Within DFT-r2SCAN, ZrTaRu₂ [Fm3̄m] is found to have a volume-specific absorption cross-section σ_abs/V of a small sphere in H₂O (400–700 nm) of 8.3 μm²/μm³ and a volume-specific absorption cross-section σ_abs/V of a small sphere in H₂O (700–1350 nm) of 6.6 μm²/μm³. Ti₂CTe [P6₃/mmc] was studied in DFT-r2SCAN, where its plasma frequency equals 2.92 eV, its vF,rms equals 3.84 ×10⁵ m/s, its electrical resistivity times electron MFP equals 25.1 ×10⁻¹⁶ Ω m², its smallest intraband plasma frequency equals 2.82 eV, its max. plasma freq. equals 3.10 eV and its resistivity × MFP along the best axis equals 23.3 ×10⁻¹⁶ Ω m².